Computed values

| Crystal | Space group | System | Method | Remark | Result | experimental value |
|---|---|---|---|---|---|---|
| burnt lime | P6_3/mmc | - | HSE06+BSE | - | binding energy of the lowest Q = 0 exciton 0.817 eV; optical gap (lowest bright exciton) 4.513 eV; threshold energy for strong absorption (10 per micrometer) 4.403 eV; reflectance at 589 nm 11.07 %; n at 589 nm 1.998 | CaO (cubic, Fm-3m): refractive index = 1.83 (at 589 nm, light microscopy) |
| CdZn7O8 | P3m1 | - | MS0 | - | CBM effective mass 0.15 m_e | - |
| InPS2Se2 | P1 | - | HSE06 | - | bulk modulus B_0 18 GPa | - |
| Ti4PtGa | I422 | +0.8% biaxial strain in the (110) plane | GGA-PBEsol | - | atomic volume 16.3 Å^3/atom | - |
| ZnInSnN3 | Cc | - | PET-OMAD-S (machine-learned potential) | - | lowest optical phonon frequency at Γ (imaginary shown as negative) 90.89 1/cm | - |
| 1T-Li2NiO2 | - | spins up-up-down | GGA-PBEsol | - | max. atomic spin moment m_s 1.504 μ_B; relative energy E_rel (ferromagnetic start = 0) 30.83 meV per Ni atom | - |
| BeCo2Si | P4/mmm | - | vdW-DF2 | - | N(E) within ~0.2 eV of E_F 0.488 states/eV per atom; average electron speed at the Fermi level 2.357 10⁵ m/s; G_VRH 93.46 GPa; Young's modulus (Voigt–Reuss–Hill average) 240.9 GPa; elastic constant C11 269.7 GPa; elastic constant C12 164.4 GPa | - |
| NaBiAg2Cl6 | R3 | at 6 GPa | LDA | - | calculated minimum vertical band gap 2.822 eV | - |
| SrAuZnAs2 | I-4m2 | - | r²SCAN | - | calculated bandgap energy 0.00 eV | - |
| CaSbS2F | P4/nmm | - | PET-MAD-S 1.6+D3(BJ) (machine-learned potential) | without LO-TO splitting | highest optical phonon frequency at Γ 414 1/cm | - |
| SbInF6 | R-3 | - | HSE06@PBE | - | calculated bandgap energy 4.34 eV | - |
| CaMgO4 | R-3 | P-1 order with 50% unlike pairs | N12-SX | doubtful: it includes the strain energy of another functional's geometry | energy per atom referenced to the P21/c atomic arrangement 25.86 meV per atom | - |
| KNaZn3O4 | Cm | +2.25% biaxial strain in the (001) plane | GGA-PBEsol | - | CBM effective mass 0.25 m_e | - |
| Hg3S2Te | Cc | P1 order | PBE0 | doubtful: it includes the strain energy of another functional's geometry | energy per atom referenced to the Imm2 atomic arrangement -5.015 meV per atom | - |
| In3Ga2Sb2As3 | Cm | - | MACE-MPA-0 (machine-learned potential) | - | formation energy from the elements -0.20 eV per atom | - |
| Ir6InAl | P4/mmm | - | GGA-PBEsol | - | bulk modulus B_0 291 GPa | - |
| NaPbHfNbO6 | F-43m | - | GGA-PBEsol | - | calculated minimum vertical band gap 2.595 eV | - |
| cesium hydrogen fluoride | P6_3/mmc | - | HSE06 | - | elastic constant C33 25.73 GPa; elastic constant C44 0.91 GPa; Poisson's ratio (Hill) 0.422 | - |
| Co2NiPd | P4/nmm | - | GGA-PBEsol | without LO-TO splitting | highest optical phonon frequency at Γ 277 1/cm | - |
| InGa3BAs5 | R3m | at 4 GPa | SCAN | - | N(E) within ~0.2 eV of E_F 0.026 states/eV per atom | - |
| RaMnSeO6 | P312 | at 6 GPa | HSE12s | - | calculated bandgap energy 4.10 eV | - |
| BaMgAgGa | R3m | +3.6% uniaxial strain along [0001] | r²SCAN | - | atomic volume 29.1 Å^3/atom | - |
| Ru4NiAl5 | C2/m | -1.5% uniaxial strain along [010] | HSE06 | - | atomic volume 12.8 Å^3/atom | - |
| ZrRu6Si5 | Cmmm | - | GGA-PBEsol | - | calculated bandgap energy 0.00 eV | - |